Calculated properties

amorphous indium gallium zinc oxide with an atomic ratio of In:Ga:Zn = 1:2:1, Ga atom (with a share of the trapped electrons; neighbours O at 1.90, 1.92 and 1.93 Å; nearest metal Zn at 2.49 Å; 1.69 Å from the defect) at an O vacancy (charge 0; the missing O was bonded to 2 Ga and 1 Zn; nearest metals Zn at 1.6 Å, Ga at 1.7 Å, Ga at 2.3 Å, Ga at 2.8 Å and Zn at 3.7 Å) by LAK ΔSCF on r²SCAN geometries (remark: not checked against measurements; a learned potential made the glass) → Ga 2p core-level binding energy shift relative to the Ga average in the defect-free film -0.70 eV